{"formula": "monoclinic zirconium(IV) oxide", "case": "As_O, oxygen site having 3 zirconium neighbours, mean distance 2.09 Å, excess of spin-up over spin-down worth 1 μB at charge +6 and 0 μB at charge +5, charge +5 relaxed to a metastable form", "xc": "DD-r²SCAN", "remark": "it has rearranged away from the named sites; one charge is never the lowest (negative U); an unsure charge correction; the host also self-traps holes; such barriers missed their lab check, and real ones can be far lower", "ΔEb for hole capture, q = +5 (classical, from potential energy curves along the configuration coordinate) [eV]": 0.00, "hole capture barrier from Marcus theory (initial charge state +5) [eV]": 0.00}